rs-Zn0.67Mg0.33O with 2.08% Zr and 2.08% charge-compensating vacancies on the cation sites, relaxed lattice parameters and positions (zero stress), one Zn30Mg16ZrO48 SQS, no configurational averaging / PBEsol (remark: not checked against measurements) / lattice parameter a: 4.257 Å
layered hexagonal AlN alloyed with Be and Sn (12.5% and 12.5% of the cation sublattice, respectively), flat layers imposed, relaxed lattice parameters and positions (zero stress), one Al36Be6Sn6N48 SQS, no configurational averaging / r2SCAN+rVV10 (remark: not checked against measurements) / lattice parameter a: 3.282 Å / c-axis length: 4.346 Å
perovskite superlattice with BaTiO3 and BaZrO3 layered parallel to the (110) plane, 3 and 1 cation planes in turn, stress-free, space group Pmm2, pseudocubic axes a ≤ b / r2SCAN+rVV10 (remark: not checked against measurements) / lattice parameter a: 4.013 Å / length of lattice vector b: 4.013 Å / cell length c: 4.146 Å / volume per formula unit: 66.77 Å^3 / average inter-octahedral bond angle at the shared anions: 174.4 degrees
Mg/Sn co-substituted wurtzite GaN with cation-site fractions of 12.5% Mg and 12.5% Sn, relaxed lattice parameters and positions (zero stress), one Ga36Mg6Sn6N48 SQS, no configurational averaging / r²SCAN (remark: not checked against measurements) / lattice parameter a: 3.248 Å / c-axis length: 5.256 Å
Na/In co-doped zinc-blende ZnO (8.33% Na and 8.33% In, as fractions of cation sites), relaxed lattice parameters and positions (zero stress), one Zn40Na4In4O48 SQS, no configurational averaging / LDA (remark: not checked against measurements) / lattice parameter a: 4.558 Å
Be/Sb co-substituted rutile TiO2 (1 Be and 2 Sb per 16 f.u., each replacing one Ti), lowest in energy of the arrangements tried, relaxed to σij = 0, P1 space group, indexed on the ideal rutile cell with a ≤ b / PBEsol (remark: not checked against measurements; the rutile cell is partly reconstructed; the rutile cell can't hold a distortion that may lower it) / lattice parameter a: 4.608 Å / length of lattice vector b: 4.654 Å / cell length c: 2.952 Å / volume per formula unit: 31.65 Å^3 / largest absolute difference between a cell angle and 90°: 0.1 degrees
B1-phase AlN with Be occupying 12.5% and Zr occupying 12.5% of cation sites, relaxed lattice parameters and positions (zero stress), one Al36Be6Zr6N48 SQS, no configurational averaging / LDA (remark: not checked against measurements) / lattice parameter a: 4.101 Å
w-AlN with 25% of the cation sites occupied by Mg and 25% by Hf (dopants filling adjacent c-planes in sequence), no external stress, supercell composition Al24Mg12Hf12N48 / HSE06 (remark: not checked against measurements) / lattice parameter a: 3.272 Å / c-axis length: 5.227 Å
perovskite BaZrO3 with 6 Sn for Zr in 8 formula units, one quasi-random cell, stress-free, space group P4/mmm, pseudocubic axes a ≤ b ≤ c / LDA (remark: not checked against measurements; its symmetry isn't settled) / lattice parameter a: 4.095 Å / length of lattice vector b: 4.095 Å / cell length c: 4.114 Å / volume per formula unit: 69.00 Å^3 / average inter-octahedral bond angle at the shared anions: 180.0 degrees
rock salt GaN with Cr on 4.17% of the cation sites, stress-free, one quasi-random Ga46Cr2N48 cell / PBEsol (remark: not checked against measurements) / lattice parameter a: 4.217 Å
Ca-alloyed rock-salt BaO containing 2 Ca in place of Ba per 16 formula units, one quasi-random cell, stress-free, space group Fmm2, pseudocubic axes a ≤ b ≤ c / LDA (remark: not checked against measurements) / lattice parameter a: 5.334 Å / length of lattice vector b: 5.334 Å / cell length c: 5.416 Å / volume per formula unit: 38.53 Å^3 / largest absolute difference between a cell angle and 90°: 0.2 degrees
layered hexagonal GaN alloyed with Ca and Sn (8.33% and 8.33% of the cation sublattice, respectively), flat layers imposed, relaxed lattice parameters and positions (zero stress), one Ga40Ca4Sn4N48 SQS, no configurational averaging / r²SCAN (remark: not checked against measurements) / lattice parameter a: 3.398 Å / c-axis length: 4.721 Å